DFT results

Ca₂MoO₅(100) surface (C2), 4.3 Å slab by DFT-HSE06 -> electron affinity (EA) 1.8 eV
ScZr₄Cu(110) surface (P4/mmm), 8.9 Å slab by rMS-RPBEl -> electronic density of states near the Fermi level (within about 0.2 eV) 1.368 states/eV per atom